Ni2CuAl3 (space group P4/mmm), (110) surface, 6.1 Å film
functional: hybrid DFT (HSE06)
density of states within about 0.2 eV of the Fermi level: 0.279 states/eV per atom

trigonal ZrCrGe (space group P31m, trigonal)
functional: rev-vdW-DF2
density of states within about 0.4 eV of the Fermi level: 0.667 states/eV per atom
spin polarisation near the Fermi level: 2.67 %
largest spin moment on one atom: 1.966 μB

tetragonal Zr3Ti2Ag (space group P4/mmm, tetragonal)
functional: MACE-MPA-0 (machine-learned potential)
lowest optical phonon at the zone centre (negative if imaginary): 70.70 cm⁻¹

tetragonal CaCuO2 (space group P4/mmm, tetragonal), Mg-for-Cu substitution (MgCu), 12.5% Mg
functional: hybrid DFT (HSE06)
density of states within about 0.4 eV of the Fermi level: 0.130 states/eV per atom

orthorhombic ordered In0.5Ga0.25Al0.25P (space group Amm2, orthorhombic), neutral In-site vacancy (VIn), 32-atom cell
functional: DFT (LDA)
computed widest gap near the Fermi level: 0.740 eV
computed gap between filled and empty levels: 0.000 eV
experimental value: undoped In0.5Ga0.25Al0.25P (alloy, F-43m): band gap = 2.25 eV (disordered alloy, at direct-indirect crossover composition)

tetragonal Y3PdAg2 (110) (space group P4/mmm, tetragonal), 5.0 Å film
functional: optB88-vdW
remark: doubtful: it includes the strain energy of another functional's geometry
surface energy: 1.11 J/m2

monoclinic AsP (space group P21/m, monoclinic), isolated sheet, 2 layers
functional: r2SCAN+D4
electron affinity: 4.27 eV

monoclinic BaSi2TeO8 (space group C2/m, monoclinic), Bi-for-Si substitution (BiSi), 1 in 6
functional: hybrid DFT (HSE06)
lattice constant a: 8.217 Å
lattice constant b: 5.309 Å
lattice constant c: 8.143 Å
mean distance from the doped site to its 4 nearest neighbours: 2.089 Å
change in volume per atom: 3.685 %

hexagonal Y6ZnTe2 (space group P-62m, hexagonal)
functional: DFT-PBEsol
density of states within about 0.4 eV of the Fermi level: 1.227 states/eV per atom

hexagonal NbAu2 (space group P6/mmm, hexagonal), Li-for-Nb substitution (LiNb), 1 in 9
functional: DFT-PBEsol
density of states within about 0.4 eV of the Fermi level: 0.374 states/eV per atom

hexagonal Bi2Si3O9 (space group P63/m, hexagonal), Na-for-Bi substitution (NaBi), 1 in 4
functional: PBE0
computed gap between filled and empty levels: 2.836 eV

orthorhombic TaV5W6 (001) (space group Immm, orthorhombic), 13.0 Å film
functional: PBEsol+DMFT
largest lasting moment of a d shell in the paramagnet: 0.316 μB
largest instantaneous moment of a d shell: 1.907 μB
mass enhancement of the quasiparticles: 1.152